Computed values

## Pd2Zn3In (space group P6/mmm, no. 191)
r2SCAN results
calculated band gap: 0.00 eV